{"compound": "tetragonal SnCdNa2Te4", "space_group": "I-4", "method": "HSE06", "computed band gap [eV]": 2.0}
{"compound": "orthorhombic LiAuNb", "space_group": "Cmme", "system": "on the lattice of NbAuAg", "method": "rMS-RPBEl", "computed band gap [eV]": 0.0}
{"compound": "La2CoCuC", "space_group": "P4/mmm", "method": "HISS", "computed band gap [eV]": 0.0}
{"compound": "TiGaB", "space_group": "P-6m2", "system": "-1% biaxial strain in the (0001) plane", "method": "HSE06", "computed band gap [eV]": 0.0}